Simulation summary

a shorted capacitor of polar (Pca21) HfO2 (001) between O-ended IrO2(100) electrodes, 8 cation planes thick, rutile IrO2 strained to fit the film, abrupt single-domain model, polarization counted from cubic fluorite by LDA on r2SCAN+rVV10 geometries (remark: not checked against measurements; the electrode is strained by up to 5.1%; the film became distorted at an interface) → internal electric field along the film normal (positive along the polarization) -10.0 MV/cm
amorphous In-Zn-O with In:Zn = 1:1, H atom (neighbours Zn at 1.70 Å (which has 3 O), In at 2.15 Å (5 O), In at 2.24 Å (5 O); nearest O at 2.68 and 2.70 Å) at an O vacancy holding two H (charge +2; as one H on metal and a hydroxyl; the missing O was bonded to 3 In and 1 Zn; nearest metals Zn at 1.9 Å, In at 2.2 Å, In at 2.2 Å, In at 2.7 Å and Zn at 3.3 Å) by HSE06 on r2SCAN geometries (remark: such values missed their lab check, which had only other elements; a learned potential made the glass; the structure isn't a minimum in HSE06) → nuclear quadrupole coupling constant C_Q of ²H 0.038 MHz, asymmetry parameter of the nuclear quadrupole interaction 0.51